At the TASK level, H interstitial near the m-HfO$_{2}$(001)/a-SiO$_{2}$ interface (d = 1.5 Å from interface 1 into a-SiO$_{2}$, bonding: 1 O (q = +1), 1 Hf + 1 Si (q = -1)) (remark: one site in one model; shallow levels aren't counted) shows a thermodynamically stable charge state at E$_{F}$ = E$_{VBM}$ of monoclinic HfO$_{2}$ of 1 e and a thermodynamically stable charge q with E$_{F}$ at E$_{C}$ of monoclinic HfO$_{2}$ of -1 e.